Si vacancy near the interface of SiO2 on the polar faces of 4H-SiC (model 3), in 4H-SiC, 3.2 Å from interface 1 on the Si face (0001) facing SiO2, bonded to 4 C / DFT-HSE06 (remark: one site in one model; the defect moves or rebonds away from this site; a broken-symmetry spin state; this method missed its lab check) / effective correlation energy U (charge +1): 0.67 eV / effective correlation energy U (charge 0): 0.05 eV / effective correlation energy U (charge -1): 0.12 eV